DFT results

AgNi [P4/mmm, tetragonal], [001] axis strained uniaxially by -2.4%; LDA (VWN); density of electronic states g(E) within roughly 0.2 eV on either side of the Fermi level: 1.500 states/eV per atom; ⟨vF⟩: 2.478 10⁵ m/s; spin polarization near the Fermi level: -51.89 %; highest spin magnetic moment among all atomic sites: 0.272 μ_B
ordered BaTiSe1.5Te1.5 [P-6m2, hexagonal]; DFT (PBE); density of electronic states g(E) within roughly 0.2 eV on either side of the Fermi level: 0.424 states/eV per atom
ordered In0.5Ga0.5Sb [Pmmn, orthorhombic], 6 GPa; DFT (PBEsol); density of electronic states g(E) within roughly 0.2 eV on either side of the Fermi level: 0.420 states/eV per atom
tungsten mononitride [P-6m2, hexagonal], in the NbN lattice; DFT (PBEsol); density of electronic states g(E) within roughly 0.2 eV on either side of the Fermi level: 0.516 states/eV per atom; ⟨vF⟩: 6.881 10⁵ m/s; isotropic shear modulus μ (Hill approximation): 142.8 GPa; polycrystalline Young's modulus (Hill): 373.0 GPa; elastic stiffness constant C11: 541.4 GPa; elastic stiffness constant C12: 144.7 GPa; vs measured: unstrained WN (phase not stated): Young's modulus = 390 GPa (single crystal)
TaSSe [P-6m2, hexagonal]; rev-vdW-DF2; density of electronic states g(E) within roughly 0.2 eV on either side of the Fermi level: 0.788 states/eV per atom
MoGaAs [I4mm], +1.6% biaxial strain in the (110) plane, other dimensions held; DFT (PBE); density of electronic states g(E) within roughly 0.2 eV on either side of the Fermi level: 0.234 states/eV per atom; ⟨vF⟩: 3.529 10⁵ m/s
hexagonal close-packed molybdenum; DFT (PBEsol); density of electronic states g(E) within roughly 0.2 eV on either side of the Fermi level: 1.300 states/eV per atom; ⟨vF⟩: 5.182 10⁵ m/s; energy relative to the body-centred cubic (bcc) structure: 435.8 meV per atom
Li2C3 [C2/m, monoclinic], in the Li2N3 lattice; rev-vdW-DF2; density of electronic states g(E) within roughly 0.2 eV on either side of the Fermi level: 0.195 states/eV per atom
1T-NiTe2 [P-3m1], +2% biaxial strain in the (0001) plane; DFT-LDA; density of electronic states g(E) within roughly 0.2 eV on either side of the Fermi level: 0.525 states/eV per atom; ⟨vF⟩: 6.028 10⁵ m/s; energy relative to the unstrained structure: 7.910 meV per atom; average in-plane stress (tensile positive): 2.804 GPa
CdSiN2 [P-6m2, hexagonal]; DFT (PBEsol); density of electronic states g(E) within roughly 0.2 eV on either side of the Fermi level: 0.458 states/eV per atom; ⟨vF⟩: 4.055 10⁵ m/s
VSnS2Se2 [P3m1, trigonal], (0001)-plane biaxial strain: -1.6%; rev-vdW-DF2; density of electronic states g(E) within roughly 0.2 eV on either side of the Fermi level: 0.348 states/eV per atom; spin polarization near the Fermi level: 70.98 %; highest spin magnetic moment among all atomic sites: 1.150 μ_B; energy relative to the unstrained structure: 4.992 meV per atom; average in-plane stress (tensile positive): -2.335 GPa
gray antimony (Sb), (0001)-plane biaxial strain: +2.25%; DFT-LDA (remark: doubtful); density of electronic states g(E) within roughly 0.2 eV on either side of the Fermi level: 0.092 states/eV per atom